Calculated properties

I4/mmm Ba2ZrO4(001) on P-3m1 Ba5Nb4O15(0001) by r2SCAN+rVV10 -> W_sep 0.729 J m-2, closest atomic contact across the interface 2.53 Å, interface dipole 0.125 eV
P6422 TaSi2(10-10) on Fddd InOF(011) by r2SCAN+rVV10 (remark: this method failed a lab check: work of separation) -> W_sep 2.00 J m-2
Fm-3m CsF(100) on R-3m LiRhO2(10-14) by r2SCAN+rVV10 -> W_sep 0.779 J m-2, closest atomic contact across the interface 2.06 Å, interface dipole -2.25 eV
Pm-3m BaSnO3(100) on P-3m1 La2O2S(0001) by r2SCAN+rVV10 -> W_sep 1.39 J m-2, closest atomic contact across the interface 2.02 Å, interface dipole 0.189 eV
R-3m PtCoO2(0001) on Pnma TiSi(001) by r2SCAN+rVV10 -> W_sep 5.77 J m-2, closest atomic contact across the interface 2.28 Å, ΔΦ (PtCoO2 relative to TiSi) 1.38 eV
Fm-3m DyH2(111) on P63mc AlN(10-10) by r2SCAN+rVV10 (remark: this method failed a lab check: work of separation) -> W_sep 1.67 J m-2
Pnma MoO3(100) on Fd-3m ZnGa2O4(100) by r2SCAN+rVV10 -> W_sep 0.813 J m-2, closest atomic contact across the interface 1.90 Å, interface dipole -0.227 eV
F-43m GaP(110) on P21 Te2O5(001) by r2SCAN+rVV10 -> W_sep 1.05 J m-2, closest atomic contact across the interface 1.92 Å, interface dipole 0.160 eV
P3121 BeF2(10-11) on Fm-3m SrF2(110) by r2SCAN+rVV10 -> W_sep 0.796 J m-2, closest atomic contact across the interface 1.49 Å, interface dipole 1.23 eV
F-43m AlAs(111)B on R-3c Al2O3(0001), lattice match 2 by r2SCAN+rVV10 -> W_sep 1.91 J m-2, closest atomic contact across the interface 1.79 Å, interface dipole 0.854 eV
P21/m MoTe2(001) on Fm-3m Na2Te(110) by r2SCAN+rVV10 (remark: this method failed a lab check: work of separation) -> W_sep 0.251 J m-2
P-4m2 HgCdTe2(100) [zincblende (110)] on Im-3 IrP3(110) by r2SCAN+rVV10 -> W_sep 1.02 J m-2, closest atomic contact across the interface 2.50 Å